Computed values

MS-PBEl predicts that In substituting for Zn (6-fold site) in Ti3Zn3N (Fd-3m) (1 in 12) (remark: doubtful: it includes the strain energy of another functional's geometry) has a substitutional energy of 0.5 eV.

HSE06 gives a Ru substitutional on Ir (RuIr) in Ir2 Ta1 Zr1 (P4/mmm, no. 123) (1 in 16) a substitutional energy of 0.2 eV.

r2SCAN predicts that Pt substituting for Au (14-fold site) in CaY2Au3 (P4/mmm) (1 in 12) has a substitutional energy of -0.6 eV.

LDA predicts that a Ge substitutional on Si (GeSi) (next to 3 Ni and 6 Ti) in Ni1 Si1 Ti1 (P$\bar{6}$2m, no. 189) (1 in 9) (remark: doubtful: it includes the strain energy of another functional's geometry) has a substitutional energy of 0.4 eV.

r2SCAN+rVV10 gives a W substitutional on Mo (WMo) (next to 3 S and 3 Se) in Mo1 S3 Se1 Ta1 (P1, no. 1) (1 in 4) (remark: doubtful: it includes the strain energy of another functional's geometry) a substitutional energy of 0.3 eV.

PET-OMat-S (machine-learned potential) predicts that a Ga substitutional on B (GaB) (9-fold site) in B2 Nb1 Zr1 (C2, no. 5) (1 in 14) has a substitutional energy of 1.9 eV.

r2SCAN+D3(BJ)-ATM predicts that La substituting for Ba in BaSF (C2/m) (1 in 8) has a substitutional energy of -0.3 eV.

PBEsol predicts that a Pb substitutional on Sc (PbSc) in Ba1 O4 Sc2 (I4$_1$/amd, no. 141) (1 in 8) has a substitutional energy of 6.8 eV.